hexagonal AsCaCdH in #186 | HSE06 hybrid DFT | computed minimum vertical band gap 1.953 eV
tetragonal Cl<sub>4</sub>Cs<sub>3</sub>Tl in #139 | r2SCAN meta-GGA | mass per unit volume 3.817 g/cc | average nearest-neighbor distance 3.351 Å | lattice parameter along the a axis 6.875 Å | length of lattice vector c 13.71 Å | average distance from Cs to its 6 nearest neighbors 3.460 Å
rhombohedral BiCl<sub>6</sub>CsCu<sub>2</sub> in #148 | r2SCAN meta-GGA | lattice parameter along the a axis 6.877 Å | length of lattice vector c 24.37 Å | mass per unit volume 3.402 g/cc | average nearest-neighbor distance 2.399 Å | minimum distance from Cu to its nearest neighbors 2.221 Å | maximum distance from Cu to its first-shell neighbors 2.221 Å
Ru2Ni in C2/c | r2SCAN meta-GGA | volume 12.5 A^3/atom